Task: estimate the DFT-LDA result for Ti4TaNb2Al9 (Pmmm, No. 47).
Answer: electronic density of states near the Fermi level (within about 0.4 eV) 0.619 states/eV per atom

Task: estimate the PET-OMat-S+D3(BJ) (machine-learned potential) result for BiSb3I12 (R3, No. 146).
Answer: K_0 11 GPa

Q: What does GGA-PBE give for HfMoAs4 (Cm, No. 8) (remark: doubtful: it includes the strain energy of another functional's geometry)?
A: The ΔE_f is -0.46 eV atom⁻¹.

Task: estimate the HSE06 hybrid DFT result for KNbO3 (Pm) (under +2.25% of biaxial strain in the (001) plane).
Answer: calculated largest gap near E_F 3.003 eV and calculated HOMO-LUMO energy gap ΔE_HL 3.003 eV

Task: estimate the r2SCAN meta-GGA result for PtPdGeSi (P2_1/m, No. 11).
Answer: electronic density of states near the Fermi level (within about 0.4 eV) 0.264 states/eV per atom

Q: What does vdW-DF-cx give for Ge3Si3N8 (Pm, No. 6)?
A: The calculated largest gap near E_F is 3.187 eV and the calculated HOMO-LUMO energy gap ΔE_HL is 3.187 eV.

Q: What does PET-OMat-S (machine-learned potential) give for Pt3In2 (P63/mmc)?
A: The volume is 19.4 Å^3/atom.

Q: What does PBE+D3(BJ) give for a 2D sheet of 2H-SnS2 (3-layer)?
A: The cleaving energy is 0.34 J m⁻².

Task: estimate the HSE06@PBE result for the (10-11) surface of PbSb2O6-type SrSb2O6 (P-31m) (7.0 Å film).
Answer: E_vac − E_CBM 4.03 eV

Q: What does GGA-PBEsol give for the (11-20) surface of NiAs-type CrSb (P6_3/mmc, No. 194) (6.0-Å-thick slab)?
A: The magnetic moment is 1.52 μB per atom.

Q: What does PBE+D3(BJ) give for a 2D sheet of W2Se3Te (Pmc2_1, No. 26) (2-layer)?
A: The cleaving energy is 0.61 J m⁻².

Q: What does GGA-PBE give for the (110) surface of NbWC2 (P4/mmm, No. 123) (8.8-Å-thick slab)?
A: The calculated band gap is 0.00 eV.

Q: What does HSE06@PBE give for the (11-20) surface of LaYO3 (P-3m1, No. 164) (7.5-Å-thick slab)?
A: The calculated direct band gap is 4.179 eV.

Q: What does r2SCAN meta-GGA give for vanadium on the Sn site in cubic perovskite BaSnO3 (1 of 8 replaced)?
A: The total magnetization of the cell is 0.926 Bohr magnetons and the maximum spin magnetic moment on a single atom is 0.989 Bohr magnetons.

Task: estimate the HSE06@PBE result for the (11-20) surface of HfSiC2 (P3m1) (6.7 Å film).
Answer: E_vac − E_CBM 2.20 eV

Q: What does r2SCAN meta-GGA give for K2WCl6 (Fm-3m, No. 225)?
A: The electronic density of states near the Fermi level (within about 0.4 eV) is 0.803 states/eV per atom and the highest zone-center phonon frequency of the computed cell is 359.8 cm-1.

Task: estimate the MACE-MPA-0 (machine-learned potential) result for Cd_Ga in CuPt-type InGaAs2 (1 of 7 replaced).
Answer: substitution energy E_sub 0.16 eV

Task: estimate the MACE-MPA-0 (machine-learned potential) result for the (100) surface of BaSrHf2O6 (I-42m, No. 121) (5.8-Å-thick slab).
Answer: E_surf 0.97 J m⁻²

Task: estimate the WC result for L10 CuPd (P4/mmm, No. 123) (remark: doubtful).
Answer: electronic density of states near the Fermi level (within about 0.4 eV) 0.683 states/eV per atom

Task: estimate the GGA-PBEsol result for the (010) surface of Co2P (Pnma, No. 62) (5.2-Å-thick slab).
Answer: mean distance to the closest neighbouring atom 2.181 Å, slab thickness between the outermost nuclei 3.643 Å and minimum nearest-neighbour distance 2.166 Å

Q: What does DFT-LDA give for the (001) surface of bcc Mo (6.3-Å-thick slab)?
A: The electronic density of states near the Fermi level (within about 0.2 eV) is 1.292 states/eV per atom.

Task: estimate the GGA-PBE result for the (010) surface of Ni2GeSi (P21/m) (6.8 Å film).
Answer: work function 4.62 eV

Task: estimate the PET-OMAD-S (machine-learned potential) result for the (11-20) surface of BaCd2P2 (P-3m1, No. 164) (4.5-Å-thick slab).
Answer: E_surf 0.63 J m⁻²

Q: What does GGA-PBE give for a neutral Li interstitial in NbWS2Se2 (P-6m2) (24-atom cell)?
A: The electronic density of states near the Fermi level (within about 0.4 eV) is 0.331 states/eV per atom.